First-principles data

- Co4P4Se3S (R3), (11-20) biaxial strain, ε_∥ = +3%, ε_⊥ = 0: DFT-PBEsol E_strain 28.55 meV per atom, half-trace of the in-plane stress tensor (compression negative) 10.48 GPa
- Al6AsN5 (P31m): DFT-r2SCAN lattice parameter a 5.637 angstrom, unit cell dimension c 5.191 angstrom, mass density 3.567 g/cm3, average nearest-neighbor distance 1.937 angstrom
- C2H8ClNOGe (P-1), on the lattice of C2H8ClNOSi: GW (G0W0@PBEsol) computed band gap 6.5 eV
- TiNbN (P4/nmm): DFT-PBEsol elastic tensor component C33 377.8 GPa, elastic tensor component C44 75.02 GPa, Poisson's ratio (Hill) 0.338, polycrystalline P-wave velocity 7.114 km s⁻¹, transverse wave speed c_T in a polycrystalline solid 3.518 km s⁻¹, elastic-constant Debye temperature T_D 506.9 K
- La4Zn3Cu (Pmm2): DFT-PBEsol volume 25 Å3/atom
- Sc2Hg3Sb4 (P-43m), under uniaxial strain of +1.2% in the [110] direction: PET-MAD-S 1.6 (machine-learned potential) volume 32 Å3/atom
- La4AsSe3 (R-3m): DFT-r2SCAN computed band gap 0.0 eV
- W2MoGa2 (P4/mbm): PET-OMAD-S (machine-learned potential) elastic tensor component C44 147.1 GPa, Poisson's ratio (Hill) 0.305, polycrystalline P-wave velocity 5.204 km s⁻¹, transverse wave speed c_T in a polycrystalline solid 2.757 km s⁻¹, elastic-constant Debye temperature T_D 372.8 K
- Al2PAs (R3m): DFT (LDA) (remark: without LO-TO splitting) maximum zone-center phonon frequency (no LO-TO splitting) 423 1/cm
- Ti4Ga2GeC (P-3m1): SevenNet-l3i5 (machine-learned potential) ΔH_f -0.6 eV per atom
- RuBi2O6 (C2/m): PBEsol+DMFT computed band gap 0.0 eV
- InBN2 (R3m): DFT-PBEsol lowest optical-branch frequency at the BZ center (negative for an imaginary mode) 159.3 1/cm
- cesium hydride (CsH) (Pm-3m), (111) biaxial strain, ε_∥ = +3%, ε_⊥ = 0: vdW-DF-C09 direction-averaged hole mass m_h (harmonic mean) 0.458 m0, E_strain 5.269 meV per atom, half-trace of the in-plane stress tensor (compression negative) 0.994 GPa
- Pd3Ag2 (P4/mmm), (001) biaxial strain, ε = -1%: DFT (LDA) near-Fermi-level density of states (DOS, window half-width ≈ 0.2 eV) 0.829 states/eV per atom
- orthorhombic cadmium titanate (Pnma), under uniaxial strain of -0.8% in the [001] direction: DFT-PBEsol (remark: doubtful) electron band mass 0.82 m0
- SrTlO6Cl (P312): DFT-PBEsol Hill shear modulus 31.77 GPa, E_VRH 84.91 GPa, elastic tensor component C11 176.6 GPa, elastic tensor component C12 116.3 GPa, elastic tensor component C13 43.38 GPa, elastic tensor component C33 95.64 GPa